DFT results

DFT-r2SCAN run on silver thiophosphate [Pmn21] finished: distance from S to its farthest first-shell neighbor = 2.066 Å
rVV10 run on C51H33Cl3O4S4 [P1] finished: distance from S to its farthest first-shell neighbor = 1.767 Å
r2SCAN+D3(BJ) run on C2N4O4S3 [C2/c], under 3 GPa pressure finished: distance from S to its farthest first-shell neighbor = 1.710 Å, volume change = -13.18 %
DFT-HSE06 run on In5As3S3 [Pmm2], +1.2% biaxial strain in the (010) plane finished: distance from S to its farthest first-shell neighbor = 2.570 Å, out-of-plane strain normal to (010) = -0.507 %
HSE06+D3 run on arsenic monosulfide [C2/c], under 3 GPa pressure finished: distance from S to its farthest first-shell neighbor = 2.227 Å, volume change = -18.59 %
DFT-HSE06 run on In2S3 [Cc], -3% uniaxial strain along [010] finished: distance from S to its farthest first-shell neighbor = 2.740 Å, average transverse strain = 1.326 %
HSE06+D3 run on C3H5NS2 [P-1], at 3 GPa finished: distance from S to its farthest first-shell neighbor = 1.797 Å, volume change = -15.49 %
DFT-HSE06 run on RbKH2S2O6 [P1], -1.5% [001] uniaxial strain finished: distance from S to its farthest first-shell neighbor = 1.621 Å, average transverse strain = 0.375 %
HSE06+D3 run on C6Al2Cl10N2S4 [P-1], -2% [001] uniaxial strain finished: distance from S to its farthest first-shell neighbor = 1.703 Å
r2SCAN+D3(BJ) run on C18H12N2S2 [P-1], under 8 GPa pressure finished: distance from S to its farthest first-shell neighbor = 1.660 Å, volume change = -22.26 %
r2SCAN+rVV10 run on ZrTiSSe3 [Pm], +1.5% [001] uniaxial strain finished: distance from S to its farthest first-shell neighbor = 2.556 Å, average transverse strain = -0.303 %
rev-vdW-DF2 run on SnMoS4 [Pmma] finished: distance from S to its farthest first-shell neighbor = 2.693 Å